When a free-standing 0.51 nm thick (10-10) film of TaN (space group P-6m2) (4 atomic layers, unlike faces with the top one Ta-terminated, 300 K, current along [0001]) is calculated with PBEsol + non-self-consistent spin-orbit coupling on rescaled r2SCAN geometries (remark: not checked against measurements; a lower magnetic state may have been missed), the G<sub>ball</sub>/W (ΔE<sub>F</sub> = -0.2 eV) is 6.67 G₀/nm, the G<sub>ball</sub>/W (ΔE<sub>F</sub> = -0.1 eV) is 5.40 G₀/nm, the G<sub>ball</sub>/W (ΔE<sub>F</sub> = +0.1 eV) is 4.22 G₀/nm and the G<sub>ball</sub>/W (ΔE<sub>F</sub> = +0.2 eV) is 4.45 G₀/nm.
We ran PBEsol on rescaled r2SCAN geometries on a self-supporting film (orientation (100), thickness 0.74 nm) of AlRh (space group #221) (5 atomic layers, both faces Al-terminated, 300 K, current along [010]) (remark: not checked against measurements; functionals differ widely on its moments) and found that its ballistic conductance divided by width (G<sub>b</sub>/W) is 8.09 G₀/nm, its ballistic conductance per unit cross-sectional area is 0.844 ×10¹⁵ S/m², its Sharvin conductance per unit area relative to the bulk value is 1.75 and its (σ/τ)/(σ/τ)_bulk at equal constant τ is 0.916.
We ran RPBE on rescaled r2SCAN geometries on a self-supporting film (orientation (10-10), thickness 0.35 nm) of Si<sub>2</sub>V (space group #180) (5 atomic layers, both faces Si-terminated and cut 0.64 Å above the next Si layer, 300 K, current along [0001]) (remark: not checked against measurements; functionals differ widely on its moments) and found that its G<sub>ball</sub>/W (ΔE<sub>F</sub> = -0.2 eV) is 2.98 G₀/nm, its G<sub>ball</sub>/W (ΔE<sub>F</sub> = -0.1 eV) is 3.02 G₀/nm, its G<sub>ball</sub>/W (ΔE<sub>F</sub> = +0.1 eV) is 2.60 G₀/nm and its G<sub>ball</sub>/W (ΔE<sub>F</sub> = +0.2 eV) is 2.88 G₀/nm.
We ran RPBE on rescaled r2SCAN geometries on a self-supporting film (orientation (111), thickness 1.76 nm) of Rh (space group #225) (8 atomic layers, 300 K, current along [10-1]) (remark: not checked against measurements; the relaxation wasn't fully converged; functionals differ widely on its moments) and found that its ballistic conductance divided by width (G<sub>b</sub>/W) is 39.9 G₀/nm, its ballistic conductance per unit cross-sectional area is 1.74 ×10¹⁵ S/m², its Sharvin conductance per unit area relative to the bulk value is 0.768 and its (σ/τ)/(σ/τ)_bulk at equal constant τ is 0.630.
When a self-supporting film (orientation (001), thickness 0.59 nm) of AsNb (space group #109) (4 atomic layers, unlike faces with the top one Nb-terminated, with 8.3 Cl atoms/nm² adsorbed in an ordered layer on the top face, 300 K, current along the more conductive in-plane <100> axis) is calculated with PBEsol on rescaled r2SCAN geometries (remark: not checked against measurements), the G<sub>ball</sub>/W (ΔE<sub>F</sub> = -0.2 eV) is 6.10 G₀/nm, the G<sub>ball</sub>/W (ΔE<sub>F</sub> = -0.1 eV) is 6.14 G₀/nm, the G<sub>ball</sub>/W (ΔE<sub>F</sub> = +0.1 eV) is 5.36 G₀/nm and the G<sub>ball</sub>/W (ΔE<sub>F</sub> = +0.2 eV) is 3.89 G₀/nm.
We ran RPBE on rescaled r2SCAN geometries on a self-supporting film (orientation (110), thickness 1.16 nm) of Ag (space group #225) (8 atomic layers, 300 K, current along [1-10]) (remark: not checked against measurements) and found that its G<sub>ball</sub>/W (ΔE<sub>F</sub> = -0.2 eV) is 13.2 G₀/nm, its G<sub>ball</sub>/W (ΔE<sub>F</sub> = -0.1 eV) is 13.6 G₀/nm, its G<sub>ball</sub>/W (ΔE<sub>F</sub> = +0.1 eV) is 13.9 G₀/nm and its G<sub>ball</sub>/W (ΔE<sub>F</sub> = +0.2 eV) is 13.9 G₀/nm.
We ran PBEsol on rescaled r2SCAN geometries on a free-standing 5.01 nm thick (100) film of Cu (space group Fm-3m) (28 atomic layers, 300 K, current along [001]) (remark: not checked against measurements) and found that its ballistic conductance divided by width (G<sub>b</sub>/W) is 70.8 G₀/nm, its ballistic conductance per unit cross-sectional area is 1.10 ×10¹⁵ S/m², its Sharvin conductance per unit area relative to the bulk value is 0.983 and its (σ/τ)/(σ/τ)_bulk at equal constant τ is 0.964.
When a self-supporting film (orientation (110), thickness 0.69 nm) of AlPt (space group #198) (12 atomic layers, both faces Al-terminated and cut 0.65 Å above the next Al/Pt layer, 300 K, current along [001]) is calculated with RPBE on rescaled r2SCAN geometries (remark: not checked against measurements), the ballistic conductance divided by width (G<sub>b</sub>/W) is 5.38 G₀/nm, the ballistic conductance per unit cross-sectional area is 0.597 ×10¹⁵ S/m², the Sharvin conductance per unit area relative to the bulk value is 2.57 and the (σ/τ)/(σ/τ)_bulk at equal constant τ is 1.95.
We ran RPBE on rescaled r2SCAN geometries on a self-supporting film (orientation (110), thickness 1.84 nm) of Al<sub>2</sub>Cu (space group #140) (17 atomic layers, both faces Al-terminated and cut 1.35 Å above the next Al layer, with 4.9 O atoms/nm² adsorbed in an ordered layer on the top face, 300 K, current along [001]) (remark: not checked against measurements) and found that its ballistic conductance divided by width (G<sub>b</sub>/W) is 14.3 G₀/nm, its ballistic conductance per unit cross-sectional area is 0.591 ×10¹⁵ S/m², its Sharvin conductance per unit area relative to the bulk value is 0.524, its (σ/τ)/(σ/τ)_bulk at equal constant τ is 0.330 and its ballistic conductance normalized to the clean-film value in the same crystallographic direction is 0.683.
We ran PBEsol + non-self-consistent spin-orbit coupling on rescaled r2SCAN geometries on a self-supporting film (orientation (001), thickness 1.17 nm) of Si<sub>2</sub>W (space group #139) (9 atomic layers, both faces Si-terminated and cut 1.29 Å above the next W layer, 300 K, current along [110]) (remark: not checked against measurements) and found that its ballistic conductance divided by width (G<sub>b</sub>/W) is 5.67 G₀/nm, its ballistic conductance per unit cross-sectional area is 0.376 ×10¹⁵ S/m², its Sharvin conductance per unit area relative to the bulk value is 2.85 and its (σ/τ)/(σ/τ)_bulk at equal constant τ is 1.57.
When a free-standing 0.65 nm thick (112) film of TaP (space group I41md) (6 atomic layers, unlike faces with the top one Ta-terminated, 300 K, current along [11-1]) is calculated with PBEsol + non-self-consistent spin-orbit coupling on rescaled r2SCAN geometries (remark: not checked against measurements; functionals differ widely on its moments), the ballistic conductance divided by width (G<sub>b</sub>/W) is 2.47 G₀/nm, the ballistic conductance per unit cross-sectional area is 0.295 ×10¹⁵ S/m², the Sharvin conductance per unit area relative to the bulk value is 12.5 and the (σ/τ)/(σ/τ)_bulk at equal constant τ is 7.05.
When a free-standing 2.34 nm thick (010) film of NiSi (space group Pnma) (14 atomic layers, 300 K, current along [001]) is calculated with RPBE on rescaled r2SCAN geometries (remark: not checked against measurements), the ballistic conductance divided by width (G<sub>b</sub>/W) is 12.5 G₀/nm, the ballistic conductance per unit cross-sectional area is 0.408 ×10¹⁵ S/m², the Sharvin conductance per unit area relative to the bulk value is 0.832 and the (σ/τ)/(σ/τ)_bulk at equal constant τ is 0.571.